First-principles data

Within r2SCAN, Zr₆ZnN (zirconium zinc nitride) (#148) is found to have a volume per atom of 19.8 Å³/atom. A (1 0 1) slab of Ca₇Ge₃N₂ (#139) was studied in r2SCAN (remark: perhaps lowered by a distortion), where its γ_surf equals 0.57 J/m^2. The (100) surface of Rb2TaNiSe4 (C2/c) was studied in r²SCAN+rVV10, where its γ_surf equals 0.23 J/m^2. Within r2SCAN, NaPaO₃ (sodium protactinium oxide) (#221) is found to have a volume per atom of 16.2 Å³/atom. BaSrLa₈Si₆O₂₆ (#143) was studied in r2SCAN, where its theoretical density equals 5.32 g/cm³, its ΔE vs. competing phases equals 1 meV atom⁻¹ and its atomisation energy per atom equals 6.82 eV per atom. NaBaYSe₃ (sodium barium yttrium selenide) (#63) was studied in HSE06, where its theoretical energy band gap equals 2.37 eV. Within r2SCAN, the (4-3-11) surface of Ca3Au4 (R-3) is found to have a γ_surf of 0.73 J/m^2. SiAs₄Se₈ (#2) was studied in r²SCAN+rVV10, where its volume per atom equals 28.0 Å³/atom.